DFT results

* gaseous WOF, partial pressure 10 Pa in 100 Pa of N2: unimolecular rate theory on PBE0-D3(BJ) (remark: the same calculation in ωB97M-V missed its lab check on main-group rates; spin-orbit coupling is treated only roughly; a ground state's spin is unsure) lg(k_upper / s⁻¹) at 100 °C, one-step unimolecular decomposition, sum over channels -71.1, lg(k_upper / s⁻¹) at 200 °C, one-step unimolecular decomposition, sum over channels -54.0, lg(k_upper / s⁻¹) at 300 °C, one-step unimolecular decomposition, sum over channels -42.9, lg(k_upper / s⁻¹) at 400 °C, one-step unimolecular decomposition, sum over channels -35.1